Calculated properties

- HfPtS₆V (Cm, no. 8): BEEF-vdW largest on-site spin moment 1.108 μB
- Sr2NiF6 (P-3m1): PBEsol+U largest on-site spin moment 1.762 μB
- AlCr (Fd3̄m, no. 227), (110) in-plane biaxial strain of +3%: WC largest on-site spin moment 1.444 μB
- Rb2MnCl6 (Fm-3m), spins up-up-down-down: DD-r²SCANH largest on-site spin moment 3.412 μB
- CaFeN₂Sr (C2/m, no. 12), uniaxially strained by -0.75% along [100]: AK13 largest on-site spin moment 3.047 μB
- Hf₂MoO₈Zr (P4̄2m, no. 111): DFT-PBEsol largest on-site spin moment 1.613 μB
- Br₄K₂Mn (I4/mmm, no. 139), with the lattice vectors of Rb₂MnBr₄: TASK largest on-site spin moment 4.562 μB
- AlCr₂O₆Sc (R3, no. 146), uniaxially strained by +0.8% along [0001]: PBEsol+SOC largest on-site spin moment 2.801 μB, magnitude of the largest atomic orbital magnetic moment 0.029 μB
- MnPd₄Sc₅ (P4/mmm, no. 123), ferromagnetic (110) sheets with alternating magnetization: DFT-PBEsol (remark: doubtful) largest on-site spin moment 0.772 μB, ΔE vs. FM start 79.07 meV per Mn atom
- BiFeNbO₆Sr (R3, no. 146): optB88-vdW+U largest on-site spin moment 3.728 μB
- LaIrNbO6 (P-31c): DFT (r2SCAN) largest on-site spin moment 0.635 μB
- CdMnNbO₆Zn (P1, no. 1), ferromagnetic (100) sheets with alternating magnetization: DFT (r2SCAN) largest on-site spin moment 3.379 μB, ΔE vs. FM start -1.71 meV per Mn atom